ZrSn4S2Se8 in P3m1, Te substituting for Se (site 5 of 8), 1 in 24
functional: r2SCAN+D3(BJ)-ATM
remark: doubtful: it includes the strain energy of another functional's geometry
substitution energy E_sub: 0.61 eV

AsBa₄Mg₄O₂P₃ in Amm2
functional: DFT (PBEsol)
E_form: -1.45 eV per atom

At₂Cd in R3̄m, 2D sheet, 1-layer
functional: DFT-LDA
harmonic average of the effective mass of holes over crystal directions: 0.661 mₑ

4H-zinc sulfide in P6₃mc, iodine dopant on a sulfur site (site 2 of 2), 1 out of 16
functional: HSE06 hybrid DFT
remark: doubtful: it includes the strain energy of another functional's geometry
substitution energy E_sub: 3.00 eV

BiCu₄Mg in F4̄3m
functional: BEEF-vdW
density of states within about 0.4 eV of the Fermi energy: 0.325 states/eV per atom

TaCrN in P31m, (10-10) surface, 13.1 Å film
functional: HSE06 hybrid DFT
density of states within about 0.2 eV of the Fermi energy: 0.254 states/eV per atom
spin polarisation near the Fermi level: 10.22 %
max. atomic spin moment m_s: 2.780 μ_B

ordered Ga₀.₇₅Al₀.₂₅N(010) surface in Cm, 7.9 Å thick layer
functional: PBE0@PBE
ionisation energy: 6.97 eV

HgP₂(100) surface in Pna2₁, 14.7 Å thick layer
functional: r2SCAN meta-GGA
ionisation energy: 4.94 eV